## zinc-blende GeSi, point defect Sr$_{Si}$
r²SCAN with HSE06 band edges results
remark: not converged with the cell's size; unreliable, as a larger cell changes the relaxation energy greatly
mean phonon energy (hole capture at charge -1): 20 meV

## 3R-MoS$_{2}$, point defect Cl$_{S}$, substitutional site 3a, coordination number 3 with Mo ligands, mean bond length at the site 2.40 Å
DD-RSH-CAM results
remark: unreliable, as a larger cell changes the relaxation energy greatly; this method missed its lab check on levels
mean phonon energy (hole capture at charge 0): 31 meV

## diamond cubic Si, point defect Au$_{Si}$
DD-RSH-CAM results
remark: unreliable, as a larger cell changes the relaxation energy greatly
mean phonon energy (electron capture at charge +1): 39 meV

## zinc-blende BP (F-43m), La on B's site
HSE06 hybrid DFT results
remark: not converged with the cell's size; unreliable, as a larger cell changes the relaxation energy greatly
mean phonon energy (electron capture at charge +1): 52 meV

## zinc-blende GaAs (#216), point defect Bi$_{Ga}$
r²SCAN with HSE06 band edges results
remark: unreliable, as a larger cell changes the relaxation energy greatly
mean phonon energy (hole capture at charge 0): 18 meV

## diamond-cubic Ge (#227), point defect Pt$_{Ge}$
r²SCAN with HSE06 band edges results
remark: an unsure finite-size correction; unreliable, as a larger cell changes the relaxation energy greatly; this method missed its lab check on levels
mean phonon energy (hole capture at charge -1): 25 meV